Simulation summary

Within DFT-r2SCAN, Fe1 Si2 Zr2(010) surface (C2/m, monoclinic) (slab thickness = 7.7 Å) is found to have an avg. NN distance r_NN of 2.475 Å, an extent of the slab's atomic coordinates along the surface normal of 6.183 Å and a minimum nearest-neighbour distance of 2.301 Å. Within DFT-HSE06, the (100) surface of strontium molybdate(VI) (Cmcm, orthorhombic) (slab thickness = 7.6 Å) is found to have an avg. NN distance r_NN of 1.876 Å, an extent of the slab's atomic coordinates along the surface normal of 6.417 Å and a minimum nearest-neighbour distance of 1.724 Å. Ag1 Au1 Pt2 Sc4(11-20) surface (R-3m, rhombohedral) (slab thickness = 7.0 Å) was studied in DFT-r2SCAN, where its avg. NN distance r_NN equals 2.780 Å, its extent of the slab's atomic coordinates along the surface normal equals 4.739 Å and its minimum nearest-neighbour distance equals 2.637 Å. Within DFT-r2SCAN, C1 Sn1 Y2(11-20) surface (R-3m, rhombohedral) (slab thickness = 5.4 Å) is found to have an avg. NN distance r_NN of 2.540 Å, an extent of the slab's atomic coordinates along the surface normal of 3.487 Å and a minimum nearest-neighbour distance of 2.318 Å. Within DFT-r2SCAN, C3 Hf3 N2 Nb2(110) surface (I4/mmm, tetragonal) (slab thickness = 9.0 Å) is found to have an avg. NN distance r_NN of 2.164 Å, an extent of the slab's atomic coordinates along the surface normal of 7.019 Å and a minimum nearest-neighbour distance of 2.037 Å. Br1 I1 Pb1(010) surface (Pnma, orthorhombic) (slab thickness = 11.2 Å) was studied in DFT-r2SCAN, where its avg. NN distance r_NN equals 2.969 Å, its extent of the slab's atomic coordinates along the surface normal equals 11.42 Å and its minimum nearest-neighbour distance equals 2.735 Å. niobium hemicarbide(010) surface (Pnma, orthorhombic) (slab thickness = 6.1 Å) was studied in DFT-r2SCAN, where its avg. NN distance r_NN equals 2.107 Å, its extent of the slab's atomic coordinates along the surface normal equals 4.636 Å and its minimum nearest-neighbour distance equals 2.053 Å. The (10-10) surface of Pb2Sn2S3Se (R-3m) (4.8 Å film) was studied in DFT-r2SCAN, where its avg. NN distance r_NN equals 2.649 Å, its extent of the slab's atomic coordinates along the surface normal equals 4.316 Å and its minimum nearest-neighbour distance equals 2.555 Å. Within DFT-PBEsol, a slab model of the (0001) surface of Ti2 W3 (thickness ≈ 9 Å, indexed as {111} in the underlying cubic cell, Ge substituted for the outermost Ti) is found to have an avg. NN distance r_NN of 2.605 Å, a distance between the outermost atomic planes of 7.790 Å and a first-neighbor distance from a substitutional site to the film's host atoms of 2.638 Å. Within DFT-r2SCAN, As1 Pt1 Sr1(11-20) surface (P-6m2, hexagonal) (slab thickness = 6.4 Å) is found to have an avg. NN distance r_NN of 2.675 Å, an extent of the slab's atomic coordinates along the surface normal of 4.442 Å and a minimum nearest-neighbour distance of 2.396 Å. Within DFT-PBEsol, Fe3 Ni2(100) surface (Pmna, orthorhombic) (slab thickness = 4.0 Å) is found to have an avg. NN distance r_NN of 2.358 Å, an extent of the slab's atomic coordinates along the surface normal of 2.413 Å and a minimum nearest-neighbour distance of 2.353 Å. germanium(IV) oxide(100) surface (Pnma, orthorhombic) (slab thickness = 9.7 Å) was studied in DFT-HSE06, where its avg. NN distance r_NN equals 1.773 Å, its extent of the slab's atomic coordinates along the surface normal equals 6.277 Å and its minimum nearest-neighbour distance equals 1.710 Å. The (10-10) surface of MnNi3Ga2 (P-3m1) (10.5 Å film) was studied in DFT-PBEsol, where its avg. NN distance r_NN equals 2.411 Å, its extent of the slab's atomic coordinates along the surface normal equals 9.296 Å and its minimum nearest-neighbour distance equals 2.308 Å. Within DFT-r2SCAN, Cu1 Pd2 Sc3(110) surface (P4/mmm, tetragonal) (slab thickness = 9.2 Å) is found to have an avg. NN distance r_NN of 2.695 Å, an extent of the slab's atomic coordinates along the surface normal of 7.043 Å and a minimum nearest-neighbour distance of 2.637 Å. Within r²SCAN+rVV10, a 2D sheet of Ge2 Sn1 Te3 (P3m1, trigonal) (1L) is found to have an avg. NN distance r_NN of 2.825 Å, a distance between the outermost atomic planes of 9.482 Å and a cell parameter a of 4.125 Å. Within HSE06+D3, a 2D sheet of ordered Hf0.25Zr0.25Ti0.5S2 (C2/m, monoclinic) (1L) is found to have an avg. NN distance r_NN of 2.448 Å, a distance between the outermost atomic planes of 2.885 Å, a cell parameter a of 3.525 Å and a lattice parameter b of 12.20 Å.